Computed values

compound & symmetry & case & method & remark & surface formation energy [J m-2] \\
\hline
Co$_{2}$PBr(11-20) & P-6m2 & 4.8 Å slab & MACE-MPA-0 (machine-learned potential) & - & 0.5 \\
Ni$_{3}$Sn(100) & Pmmn & 6.3 Å slab & r²SCAN & doubtful: it includes the strain energy of another functional's geometry & 1.6 \\
MgAl(10-10) & R-3m & 6.2 Å slab & MS2 & doubtful: it includes the strain energy of another functional's geometry & 0.8 \\
CoNiGeSi(010) & Pmn2$_{1}$ & 5.3 Å slab & optB86b-vdW & doubtful: it includes the strain energy of another functional's geometry & 2.3 \\
CdSnSbBi & R3m & (11-20) surface, 7.0 Å film & PET-MAD-S 1.6 (machine-learned potential) & - & 0.4 \\
ordered Cd$_{0.2}$Zn$_{0.8}$Te(100) & I-4m2 & 6.6 Å slab & PET-OMAD-S (machine-learned potential) & - & 0.3 \\
InAlSb2 & R3m & (11-20) surface, 6.7 Å film & PBEsol & - & 0.5 \\
W$_{2}$Mo$_{5}$(110) & C2/m & 8.7 Å slab & SevenNet-l3i5 (machine-learned potential) & - & 3.2 \\